Calculated properties

| formula | functional | height of Rh relative to the top atomic plane of the clean surface [Å] | Rh offset from the lattice site [Å] | Rh–Si nearest-neighbour distance [Å] | Rh–Co nearest-neighbour distance [Å] | Rh Bader charge [e] | largest atomic displacement in the host lattice [Å] |
|---|---|---|---|---|---|---|---|
| Rh in place of one Co atom 0.9 Å below the Co/Si-terminated CoSi(100) surface | rev-vdW-DF2 | -0.77 | 0.10 | 2.40 | 2.72 | -0.95 | 0.12 |